{"formula": "dicobalt carbide (Co2C)", "sg": "Pnnm", "case": "biaxial ε∥ = +3.6%, (001) plane", "xc": "PET-OMAD-S (machine-learned potential)", "energy relative to the unstrained cell [meV/atom]": 27.25, "mean in-plane stress, positive in tension [GPa]": 12.57}
{"formula": "4H-carborundum", "case": "(0001)-plane biaxial strain: +1%, cell clamped out of plane", "xc": "PET-OMAD-S (machine-learned potential)", "energy relative to the unstrained cell [meV/atom]": 3.699, "mean in-plane stress, positive in tension [GPa]": 5.606}
{"formula": "GeSi2", "sg": "Imm2", "case": "biaxial ε∥ = +0.8%, (001) plane", "xc": "Tersoff (force field)", "energy relative to the unstrained cell [meV/atom]": 1.228, "mean in-plane stress, positive in tension [GPa]": 1.167}
{"formula": "M'-YTaO4", "sg": "P2/c", "case": "-3% biaxial strain in the (100) plane", "xc": "MACE-MPA-0 (machine-learned potential)", "energy relative to the unstrained cell [meV/atom]": 18.22, "mean in-plane stress, positive in tension [GPa]": -8.042}
{"formula": "ordered Mg0.5Zn0.5O", "sg": "P3m1", "case": "-0.5% uniaxial deformation along [1-100]", "xc": "DFT-PBE", "energy relative to the unstrained cell [meV/atom]": 0.138, "uniaxial stress, positive in tension [GPa]": -0.622}
{"formula": "tin(II) oxide (SnO)", "case": "nanosheet, strained +1% along both in-plane axes", "xc": "vdW-DF-cx", "energy relative to the unstrained cell [meV/atom]": 0.636, "mean in-plane stress, positive in tension [N/m]": 0.450}
{"formula": "Y2Sc3N5 (yttrium scandium nitride)", "sg": "C2/m", "case": "shear strain of +3.6% between the [001] and [010] directions", "xc": "PET-OMat-S (machine-learned potential)", "energy relative to the unstrained cell [meV/atom]": 6.600, "shear stress [GPa]": 4.586}
{"formula": "ordered Sn0.125Si0.375Ge0.5", "sg": "P-4m2", "case": "+0.8% uniaxial deformation along [001]", "xc": "GFN1-xTB (tight binding)", "energy relative to the unstrained cell [meV/atom]": 0.317, "uniaxial stress, positive in tension [GPa]": 0.521}
{"formula": "ordered Ta0.5Nb0.5As0.5P0.5", "sg": "Imm2", "case": "biaxial ε∥ = +1%, (100) plane", "xc": "SevenNet-0 (machine-learned potential)", "energy relative to the unstrained cell [meV/atom]": 2.944, "mean in-plane stress, positive in tension [GPa]": 2.777}
{"formula": "Zn4Ta2O9", "sg": "P-3c1", "case": "-1.5% biaxial strain in the (0001) plane", "xc": "PET-MAD-S 1.6 (machine-learned potential)", "energy relative to the unstrained cell [meV/atom]": 5.526, "mean in-plane stress, positive in tension [GPa]": -5.464}
{"formula": "KLaPdO3 (potassium lanthanum palladium oxide)", "sg": "C2/m", "case": "biaxial ε∥ = -0.8%, (010) plane", "xc": "SevenNet-l3i5 (machine-learned potential)", "energy relative to the unstrained cell [meV/atom]": 0.842, "mean in-plane stress, positive in tension [GPa]": -1.037}
{"formula": "pentlandite nonacobalt octasulfide", "case": "biaxial ε∥ = +1%, (001) plane", "xc": "PET-OMAD-S (machine-learned potential)", "energy relative to the unstrained cell [meV/atom]": 2.180, "mean in-plane stress, positive in tension [GPa]": 2.611}
{"formula": "L10 FeNi", "case": "-0.75% uniaxial deformation along [001]", "xc": "PET-OMat-S (machine-learned potential)", "energy relative to the unstrained cell [meV/atom]": 0.317, "uniaxial stress, positive in tension [GPa]": -1.214}
{"formula": "stishovite (SiO2)", "sg": "P42/mnm", "case": "+4.5% shear strain between [001] and [110]", "xc": "non-SCC DFTB (tight binding)", "energy relative to the unstrained cell [meV/atom]": 13.33, "shear stress [GPa]": 12.70}
{"formula": "In2AlSb3 (indium aluminum antimonide)", "sg": "I-4m2", "case": "biaxial ε∥ = +1%, (001) plane", "xc": "PET-OMat-S (machine-learned potential)", "energy relative to the unstrained cell [meV/atom]": 1.118, "mean in-plane stress, positive in tension [GPa]": 0.522}
{"formula": "A15 PtMo3", "sg": "Pm-3n", "case": "biaxial ε∥ = +2%, (111) plane", "xc": "EAM (force field)", "energy relative to the unstrained cell [meV/atom]": 14.54, "mean in-plane stress, positive in tension [GPa]": 7.230}
{"formula": "CsErSe4 (cesium erbium selenide)", "sg": "P4/nbm", "case": "+1.6% strain along [001], no Poisson relaxation", "xc": "SevenNet-l3i5 (machine-learned potential)", "remark": "not the ground state", "energy relative to the unstrained cell [meV/atom]": 0.968, "uniaxial stress, positive in tension [GPa]": 0.636}
{"formula": "Fe2GeSi", "sg": "P-6m2", "case": "+3% biaxial strain in the (0001) plane, other dimensions held", "xc": "MACE-MPA-0 (machine-learned potential)", "energy relative to the unstrained cell [meV/atom]": 26.85, "mean in-plane stress, positive in tension [GPa]": 9.581}
{"formula": "sodium metaniobate (NaNbO3)", "sg": "Amm2", "case": "-3% uniaxial deformation along [010]", "xc": "DFT-PBE", "energy relative to the unstrained cell [meV/atom]": 6.916, "uniaxial stress, positive in tension [GPa]": -5.754}
{"formula": "ordered ZnSe0.5Te0.5", "sg": "P3m1", "case": "shear strain of +1.5% between the [1-100] and [0001] directions", "xc": "Stillinger-Weber (force field)", "energy relative to the unstrained cell [meV/atom]": 0.510, "shear stress [GPa]": 0.419}
{"formula": "ordered Cd0.5Zn0.5Se0.5Te0.5", "sg": "R3m", "case": "biaxial ε∥ = -1.6%, (0001) plane", "xc": "Stillinger-Weber (force field)", "energy relative to the unstrained cell [meV/atom]": 4.647, "mean in-plane stress, positive in tension [GPa]": -1.705}
{"formula": "As", "case": "sheet, -2% biaxial strain in its plane", "xc": "PBE+D3", "remark": "doubtful", "energy relative to the unstrained cell [meV/atom]": 7.861}
{"formula": "CaCo2O4", "sg": "Pnma", "case": "+1% uniaxial strain along [100]", "xc": "DFT (r2SCAN)", "energy relative to the unstrained cell [meV/atom]": 0.763, "uniaxial stress, positive in tension [GPa]": 2.890}
{"formula": "HfPtSe4 (hafnium platinum selenide)", "sg": "P2/m", "case": "+1.5% strain along [001], no Poisson relaxation", "xc": "PBE+D3(BJ)", "energy relative to the unstrained cell [meV/atom]": 1.138, "uniaxial stress, positive in tension [GPa]": 1.250}